DFT results

[HSE06-D3(BJ)//r2SCAN+rVV10] hydroxylated m-ZrO2(-111), bridging OH coverage 4.5 nm⁻², reaction O-H* + HfCp2Me2 → O-Hf(C5H5)Me2* + CpH (HfCp2Me2 = bis(cyclopentadienyl)dimethylhafnium), slab cell with a surface area of 1.33 nm² (remark: r2SCAN+rVV10 missed its lab check on barriers; a lower path may exist; includes a rearrangement of the surface): activation barrier (from the adsorbed state) = 0.73 eV
[transition-state theory on optB88-vdW//r2SCAN+rVV10] clean (0001) surface of cobalt, reaction HfCl4 → HfCl3* + Cl* at a full inhibitor layer of butanethiol (bound by BuSH → C4H9S* + ½ H2; 6.1 per nm²), less one molecule per cell,, supercell area 1.47 nm², p_gas = 10 Pa (remark: not checked against measurements; from a constrained structure, not a true saddle; the top may be a constrained point on the way into the layer; with estimated vibrations): Arrhenius activation energy of the reaction from the adsorbed state (250 °C) = 1.10 eV, log10 of the rate constant of the reaction from the adsorbed state in s⁻¹ (250 °C) = 1.5, log10 of the reverse rate constant in s⁻¹ (250 °C) = 4.2, log10 of the forward rate per site in s⁻¹, ignoring the reverse reaction (250 °C) = -6.3
[B2GP-PLYP-D3(BJ)//ωB97X-D3(BJ)] gas-phase dissociative ionization e⁻ + CoCp(N2) → Co(N2)⁺ + Cp + 2 e⁻ (remark: not checked against measurements): thermochemical threshold energy at 0 K = 10.51 eV
[HSE] V_N near the Al0.25Ga0.75N/GaN(0001) interface, with the Al0.25Ga0.75N pseudomorphic, 4.2 Å inside GaN from its Ga-polar (0001) interface with Al0.25Ga0.75N (interface 1), bonded to 4 Ga (remark: one site in one model; this method missed its lab check): vertical level above valence band of GaN (charge +1 to 0) = 3.72 eV, relaxation energy after the vertical transition (charge +1 to 0) = 0.61 eV, vertical level above valence band of GaN (charge 0 to +1) = 2.29 eV, relaxation energy after the vertical transition (charge 0 to +1) = 0.81 eV, mass-weighted displacement ΔQ between the charge states (+1/0) = 3.3 amu^½ Å
[r2SCAN+rVV10] wz-AlN with Sc on 50% of all cation sites, added plane by plane to adjacent (0001) layers, σ = 0, Al24Sc24N48 supercell (remark: this method missed its lab check): electromechanical coupling kt² = 11.4 %
[rev-vdW-DF2] SiCl2 adsorbed on Si-terminated NbSi2(10-12): zero-point energy change on adsorption = 0.04 eV, net Bader charge on the adsorbate = -0.21 e, work function change on adsorption (one adsorbate per 1.53 nm²) = 0.12 eV, highest harmonic wavenumber of the adsorbate = 511 cm-1
[r2SCAN+rVV10] Pca2_1 HfO2 (001) slab in vacuum (6 cation layers), polar c axis, 1 O replaced by N on the positive surface and as many H⁺ adsorbed on the negative surface per 26 Å² cell (remark: not checked against measurements): mean cation Bader charge in cation layer 1 (counted from the polarization's positive face) = 2.49 e, mean cation Bader charge in cation layer 2 (counted from the polarization's positive face) = 2.59 e, mean cation Bader charge in cation layer 3 (counted from the polarization's positive face) = 2.66 e, mean cation Bader charge in cation layer 4 (counted from the polarization's positive face) = 2.66 e, mean cation Bader charge in cation layer 5 (counted from the polarization's positive face) = 2.66 e, mean cation Bader charge in cation layer 6 (counted from the polarization's positive face) = 2.62 e
[RPBE//rev-vdW-DF2] tungsten (110) surface with adsorbed AlF, lateral cell area: 1.14 nm² (remark: not checked against measurements): mean adsorption energy per adsorbate (negative if bound) (14.1 per nm²) = -2.42 eV
[LDA] antipolar orthorhombic (Pbca) HfO2 with V on 12.5% of the cation sites and N on 6.25% of the anion sites, stress-free, one quasi-random Hf28V4O60N4 cell (remark: not checked against measurements): shortest edge of the pseudocubic cell = 4.906 Å, middle edge of the pseudocubic cell = 4.976 Å, longest edge of the pseudocubic cell = 5.139 Å
[transition-state theory on ωB97M-V//r2SCAN+rVV10] amorphous InGaZnO4 with 6.9 OH per nm², reaction O-[C3H9Si]* + HfCl4 → O-HfCl3* + [C3H9Si]Cl at a full inhibitor layer of (dimethylamino)trimethylsilane (bound by SiMe3(NMe2) + H* → SiC3H9* + C2H7N; 3.4 per nm²), less one molecule per cell,, 1.16 nm² cell, gas at 10 Pa (remark: not checked against measurements; one patch of a glass that a learned potential made; the slab has a lower form; with estimated vibrations): log10 of the rate constant of the reaction from the adsorbed state in s⁻¹ (250 °C) = 2.5
[scalar-relativistic r2SCAN] free pair of neutral potassium and arsenic atoms, lowest-lying electronic state obtained: energy of the next electron configuration found above the lowest (0.2 Å apart) = 0.96 eV, energy of the next electron configuration found above the lowest (0.25 Å apart) = 0.15 eV, energy of the next electron configuration found above the lowest (0.3 Å apart) = 0.94 eV, energy of the next electron configuration found above the lowest (0.35 Å apart) = 0.94 eV, energy of the next electron configuration found above the lowest (0.45 Å apart) = 0.39 eV, energy of the next electron configuration found above the lowest (0.5 Å apart) = 0.83 eV
[rev-vdW-DF2] ZrBr4 (zirconium(IV) bromide) [P2/c] (remark: not checked against measurements; has imaginary modes): harmonic free energy of formation at 200 °C (from solid Zr and Br2 gas at 1 bar) = -1.348 eV/atom, harmonic free energy of formation at 300 °C (from solid Zr and Br2 gas at 1 bar) = -1.288 eV/atom, harmonic free energy of formation at 400 °C (from solid Zr and Br2 gas at 1 bar) = -1.229 eV/atom
[LAK on r2SCAN+rVV10 geometries] 2H-MoS2 (P63/mmc) with Re on 12.5% of the Mo sites (2.3×10²¹ cm⁻³), bulk layered crystal, periodic array of neutral dopants, at the undoped r2SCAN+rVV10 lattice, no spin-orbit coupling (remark: not checked against measurements): dopant scattering potential for electrons (rms matrix element times cell volume, between states 1.14 Å⁻¹ apart and 0.02 eV from the band edge) = 18 eV Å³
[rev-vdW-DF2] SiHCl2 on Si-terminated C54 TiSi2(111) with 10.3 preadsorbed Cl atoms per nm², lateral cell area: 1.36 nm² (remark: this method missed its lab check on clean surfaces; the surface itself rearranges; the layer rearranges into a higher form than its reference, and a lower one may exist; an adsorbed state may be short-lived; the layer has a lower arrangement that the search missed; may include a further rebuilding of the surface): formation energy (against HCl(g), SiH4(g) and H2(g)) = -1.78 eV, change in adsorption energy from the clean surface (positive if weaker) = 0.52 eV
[r²SCAN] H in an interstitial site at the commensurate B20 CoSi(001)/TiN(111) interface with N termination on the TiN side, energetically preferred site, 1.15 nm² of interface per solute atom, 6:15 surface cells matched at 0°, mismatch strain of 1.5% and -2.4% taken up by TiN (remark: an idealized interface, with no sites tried inside the TiN; may not be fully relaxed; the host has moments that may be an artifact; the interface was relaxed in a higher electronic state): shortest H-N distance from the solute = 1.05 Å, Bader charge of the H solute = 0.34 e, Voronoi volume of the H solute = 8.2 Å³
[r2SCAN+rVV10] free-standing Hf0.5Zr0.5O2 slab (parent phase: monoclinic P21/c, orientation: (-101), cation layers: 8), hafnium and zirconium occupying alternate planes, 1 HF added to each face of the 35 Å² cell (remark: not checked against measurements; sensitive to the arrangement of H): magnitude of the difference between its faces' vacuum levels = 0.00 eV, change in ionisation energy from the bare film (from the bulk band edge, mean of both faces) = 0.92 eV
[r2SCAN + dilute-defect thermodynamics] Ti5Si3 (pentatitanium trisilicide) [P63/mcm], 0.2 at% Ti above stoichiometry (remark: this method missed its lab check on diffusion in compounds; a lower path may exist; uses lower magnetic states in which it wasn't relaxed): effective activation energy at 300 °C of diffusion by the Si antisite-vacancy pair, formation plus migration (along c) = 10.17 eV
[DD-PBE0 on HSE06 geometries] alpha-quartz silicon(IV) oxide, O self-interstitial neighboring the O self-interstitial, charge -1, spin 1/2, about C1 symmetry, nucleus: Si with 5 O at 1.63 to 2.03 Å, 2.03 Å from the atom with the most spin (remark: the isotropic part lacks core polarization): isotropic ²⁹Si hyperfine coupling a = 4.79 MHz, axial ²⁹Si hyperfine coupling b (A∥ = a + 2b) = -0.85 MHz
[r2SCAN+rVV10] porous organosilicate glass (SiCOH) with a CH3:Si ratio of 2:3 (Si27C18O45H54 model), one CH4 molecule, at one cell's lowest site, centred 2.9 Å from the nearest atom of the undisturbed glass, closest contacts H to H 2.53 Å and H to H 2.57 Å, at rest (remark: the glass is a bond-switching model): harmonic wavenumber of the guest with the glass held still (13th highest mode) = 100 cm-1, harmonic wavenumber of the guest with the glass held still (14th highest mode) = 80 cm-1
[HSE] beta-gallium sesquioxide [C2/m], Ga-site Si neighboring the O self-interstitial, charge 0, spin 1/2, on the Ga site with 4 O at a mean 1.84 Å, about C1 symmetry, nucleus: O with 3 Ga at 1.84 to 1.93 Å, 2.18 Å from the atom with the most spin (remark: this charge is never the stable one): principal ¹⁷O hyperfine value (smallest in size) = -16.6 MHz, principal ¹⁷O hyperfine value (middle in size) = -16.9 MHz, principal ¹⁷O hyperfine value (largest in size) = -75.8 MHz, core-polarization part of the isotropic ¹⁷O hyperfine coupling = 16.3 MHz
[r2SCAN with spin–orbit coupling] BaGe3 [P63/mmc], r2SCAN-relaxed structure: ballistic conductance per area (across the (0001) plane) = 0.673 ×10¹⁵ S/m², ballistic conductance per area (across the (10-10) plane) = 0.182 ×10¹⁵ S/m², ballistic conductance per area (across the (11-20) plane) = 0.188 ×10¹⁵ S/m², ballistic conductance per area (across the (10-11) plane) = 0.553 ×10¹⁵ S/m²
[HSE06 ΔSCF on r2SCAN+rVV10 geometries] bare hexagonal La2O3(0001) surface, O atom (in ClMoO2; bonded to Mo, and to La of the surface; one of 2 alike) of the adsorbed product of the step MoO2Cl2 → MoO2Cl* + Cl*, adsorbed at an areal density of 0.83/nm² (remark: its lab check passed, but had no case like this; the product may have lower forms; a little less sure, as it converged slowly): core-level O 1s binding energy (from the vacuum level of the adsorbate-free surface, calibrated to one measured line) = 534.34 eV
[transition-state theory with Eckart tunneling on ωB97M-V//ωB97X-D3(BJ)] the gas-phase oxidative addition CoCp(CO) + H2 → CoH2Cp(CO) (remark: this method missed its lab check on rates; needs a change of spin, so may be far slower; overstated, as the saddle lies below the reactants; may be far slower at low pressure; a path in another spin may be far faster): log10 of the reaction probability per collision (100 °C, singlet path, high-pressure limit) = -2.9, log10 of the reaction probability per collision (200 °C, singlet path, high-pressure limit) = -3.3, log10 of the reaction probability per collision (300 °C, singlet path, high-pressure limit) = -3.5, log10 of the reaction probability per collision (400 °C, singlet path, high-pressure limit) = -3.7
[r2SCAN + Landauer transport] MnP-type NiSi(010) / about 10 Å of melt-quenched TiN / MnP-type NiSi(010) junction, 3 small samples averaged, order bottom to top, close-packed directions aligned (remark: this method missed its lab check on sharp joins of pure metals; a learned potential made the glass): specific resistance = 6.21 fΩ m²